Formula  Symmetry  Case  Method  Remark  Electron effective mass [m_e]
Cs2PbSnBr5Cl  Amm2  -  PBE+D3  -  0.16
CdMgZn2Se4  No. 111  under biaxial strain of +0.8% in the (110) plane  PBE+D3(BJ)  -  0.11
Rb2ZrF6 (rubidium hexafluorozirconate)  No. 164  -  DFT-PBE  -  3.40
CdI2-type magnesium iodide  -  under biaxial strain of +2.4% in the (0001) plane  r2SCAN+D3(BJ)  -  0.50
Sn2ZrHfO6  No. 25  cell parameters taken from Ge2ZrHfO6  DFT-r2SCAN  -  0.32
Ag2SiTeO6  No. 146  under biaxial strain of +1.2% in the (0001) plane  DFT (LDA)  doubtful: the gap is so narrow that the bands may be inverted  0.25
AgCuCr2O4  No. 12  -  PBE+rVV10L+U  doubtful  0.74
Cd5Zn5S2Te8  No. 8  (100)-plane biaxial strain: +2%, cell clamped out of plane  DFT-PBEsol  doubtful: the gap is so narrow that the bands may be inverted  0.07